r²SCAN on HSE06 geometries gives a Tc substitutional on Ti in rutile TiO2 (charge -1, spin 1, about D2h symmetry, nucleus: O with 2 Ti at 1.94 to 1.95 Å and 1 Tc at 2.00 Å, 2.0 Å from the atom with the most spin, mean of 2 alike) (remark: in a test radical the isotropic part was over 25% off the all-electron value) a ¹⁷O isotropic hyperfine coupling constant of -1.11 MHz and an anisotropic part b of the ¹⁷O hyperfine interaction (A∥ = a_iso + 2b) of 1.69 MHz.

rev-vdW-DF2 predicts that the band of the In-O stretch of O bonded to In and Mo (mixed with the skeletal bend at Mo bonded to As, Cl and two O; skeletal bend at In bonded to three As and O; one mode per cell) at the reacting site after the step MoO2Cl2 → MoO2Cl* + Cl* on InAs(110) (bare) (1.6 nm² cell) (remark: the product may have lower forms) has a harmonic frequency ω of 316 cm^-1.

LDA gives a ZrSSe (Se-Zr-S from the bottom) on SnSe2 bilayer with the SnSe2 layer on AbC and the ZrSSe layer on BcA sites (sites lettered from the bottom, anions in capitals, strained to a common lattice) (remark: not checked against measurements) a calculated electronic band gap of 0.40 eV.

GGA-PBEsol predicts that the band of the antisymmetric C-H stretch of CH2 bonded to two C (one mode per cell) at the reacting site before the step O-H* + O-Ru(EtCp)* → (O)2Ru* + EtCpH (earlier: Ru(EtCp)(dmpd) binds at O-H and loses dmpd as Hdmpd; dmpd = 2,4-dimethylpentadienyl) on a-SiO2 with 4.1 surface OH sites per nm² (1.5 nm² cell) (remark: not checked against measurements; one small patch, and a learned potential made the glass) has an infrared intensity per cell for polarization perpendicular to the surface of 0.6 km/mol.

RPBE//rev-vdW-DF2 gives SiH3Cl* scission to SiH3* + Cl* on Si-terminated PtSi (011) (axis convention b < a < c) precovered by 17.7 Pt nm⁻² (1.58 nm² cell) (remark: the path may rise further; only an estimate, as no saddle converged; further bonds break past the saddle) an apparent activation energy relative to the gas-phase reactant of 0.27 eV.

GGA-PBEsol predicts that amorphous Ru45Ta30N25 (melt-quenched) (remark: a learned potential made the glass) has a shortest d(N–N) of 2.44 Å, a minimum N–Ta pair distance r_min of 1.94 Å, a minimum N–Ru pair distance r_min of 1.91 Å, a shortest d(Ta–Ta) of 2.73 Å, a minimum Ta–Ru pair distance r_min of 2.37 Å and a shortest d(Ru–Ru) of 2.34 Å.

r²SCAN on r²SCAN+rVV10 geometries gives one Ar atom in amorphous WO3 (at one cell's bottleneck, centred 3.4 Å from the nearest atom of the undisturbed glass, closest contact Ar to O 3.40 Å) (remark: not checked against measurements; a learned potential made the glass; its cells are open ones, with large voids; one of the path's saddles is unconfirmed, so the barrier may be too low; counted from a lower form of the glass) an energy barrier for diffusion along the easiest path through the glass (highest point minus lowest-energy site) of 0.05 eV.

PBE0-D3(BJ)/SMD//B3LYP-D4 gives the aqueous cleavage of the Si-O bond of Si(CH(CH3)2)(OH)2-OSiH3 (a cluster model of a low-k film or a silane's monolayer) by water (helped by H3PO4) (3 further explicit waters, etchant at 1 mol/L, associative path) (remark: this method missed its lab check) a Gibbs free energy of the product complex relative to the separated reactants at 25 °C of 30.0 kJ/mol.

DD-PBE0 on HSE06 geometries predicts that an Ag substitutional on Zr in monoclinic ZrO2 (charge -2, spin 1/2, about C1 symmetry, nucleus: Zr with 7 O at 1.97 to 2.28 Å, 3.84 Å from the atom with the most spin) has a local spin population from Voronoi analysis of 0.008 electrons.

r²SCAN predicts that a free-standing 1.01 nm diameter [110] nanowire of AlSc [Pm-3m] (20 atoms per repeat, as Al10Sc10) (remark: this method missed its lab check on elements' work functions; magnetic here, unlike the bulk, perhaps spuriously; counted from a Fermi level inside its gap) has a work function of 3.53 eV.

r²SCAN predicts that antipolar orthorhombic (Pbca) HfO2 co-doped with 6.25 cat.% Al and 6.25 cat.% Ta (clamped to the polar phase's (001) plane at +2% biaxial strain, in its own lowest orientation, one quasi-random Hf28Al2Ta2O64 cell) (remark: not checked against measurements) has an E − E(monoclinic film) of 107.2 meV per formula unit.

PBEsol on r²SCAN geometries gives Sn-for-Ni substitution in amorphous Ni50Zr50 (mean over sites) (remark: not checked against measurements; a learned potential made the glass; some hops differ from the host atom's; only 2 sites gave a value; sites were chosen for an easy hop of the host's atom) a vacancy binding energy, Eb, with a neighbouring Ni vacancy (positive if attractive) of 0.43 eV.